Calculated properties

CdO6Pb2Te (space group P21/c, #14); HSE06; computed least direct gap: 3.51 eV
Bi3NbO7 (space group C2221, #20); HSE06; computed least direct gap: 3.14 eV; computed band gap with spin-orbit coupling: 2.82 eV